With AM05, we obtain for SnSi2Ge3 (space group No. 156) (under biaxial strain of -0.5% in the (0001) plane) a density of states within about 0.2 eV of the Fermi level of 0.088 states/eV per atom, an energy relative to the unstrained cell of 0.590 meV/atom and a mean in-plane stress, positive in tension of -0.752 GPa.
Calculations on Pt2Se3Te (space group No. 156) with HSE06+D3(BJ) yield a density of states within about 0.2 eV of the Fermi level of 0.217 states/eV per atom.